Simulation summary

Task: estimate the r²SCAN result for monoclinic C1 N3 Ta2 W2 in Pm.
Answer: ρ(300 K) 24.8 μΩ-cm

Q: What does PBEsol give for orthorhombic Nb2 Ta1 V1 W2 in Cmmm?
A: The ρ(300 K) is 11.9 μΩ-cm.

Q: What does PBEsol give for orthorhombic Mo1 Si8 Ta1 W2 in Cmmm?
A: The ρ(300 K) is 24.0 μΩ-cm.

Q: What does r²SCAN give for tetragonal B2 C1 Ir2 La1 in I4/mmm?
A: The ρ(300 K) is 16.3 μΩ-cm.

Q: What does r²SCAN give for tetragonal Ba1 Li1 Sr1 in I4mm?
A: The ρ(300 K) is 44.6 μΩ-cm.

Q: What does r²SCAN give for trigonal C5 Nb4 Si1 W2 in P3m1?
A: The ρ(300 K) is 79.5 μΩ-cm.

Q: What does PBEsol give for trigonal N1 Zr2 in P3̄1m (in the Zr₂O lattice)?
A: The ρ(300 K) is 105.6 μΩ-cm.

Task: estimate the r²SCAN result for β-tin in I4₁/amd.
Answer: ρ(300 K) 10.9 μΩ-cm
Measurements on Sn (I41/amd) find a resistivity of 12 μΩ cm (293 K).

Task: estimate the r²SCAN result for tetragonal Au1 Pd2 Sc1 in P4/mmm.
Answer: ρ(300 K) 14.5 μΩ-cm

Q: What does r²SCAN give for rhombohedral Al3 Co1 Ta2 in R3̄m (pressurized to 5 GPa)?
A: The ρ(300 K) is 36.0 μΩ-cm.

Task: estimate the PBEsol result for trigonal In1 Mg2 Y3 in P3̄m1.
Answer: ρ(300 K) 56.5 μΩ-cm

Q: What does r²SCAN give for hexagonal Ga1 N2 Sn1 Zr4 in P6̄m2?
A: The ρ(300 K) is 31.9 μΩ-cm.